Calculated properties

| crystal | symmetry | system | method | work function [eV] |
|---|---|---|---|---|
| Ni2SiZr | - | film, in (10-10) orientation,, about 10 Å thick (on the ordered crystal's own axes), with Pd for the outermost Ni | DFT-HSE06 | 3.6 |
| monoclinic Au3CaSn3 | P21/m, #11 | (010) face, 9.4 Å film | DFT-r2SCAN | 4.1 |
| cubic CoGaGe | F-43m, #216 | (110) face, 9.8 Å film | DFT-PBEsol | 4.7 |
| YRuSi | P4/nmm | (100) surface, 10.4 Å film | DFT-HSE06 | 3.7 |
| rhombohedral MoPd2 | R-3m, #166 | (0001) face, 20.2 Å film | BLYP | 3.9 |
| orthorhombic AuCa2Pt | Amm2, #38 | (010) face, 5.8 Å film | DFT-PBEsol | 3.1 |
| orthorhombic SnTi3 | Cmcm, #63 | (010) face, 5.2 Å film | HSEsol | 4.4 |
| BaGa3 | - | (10-11) film, about 7 Å thick | SOGGA | 3.4 |
| Ni2W | - | film, in (110) orientation,, about 11 Å thick ({111} on the underlying cubic axes), with Pd for the outermost Ni | DFT-PBEsol | 5.3 |
| Cu5In | P-62m | (10-10) surface, 15.9 Å film | DFT-r2SCAN | 4.4 |
| tetragonal Mo8W | I4/mmm, #139 | (100) face, 9.4 Å film | r2SCAN+SOC | 3.8 |
| hexagonal GaHf4N2Sn | P-6m2, #187 | (11-20) face, 4.8 Å film | WC | 3.1 |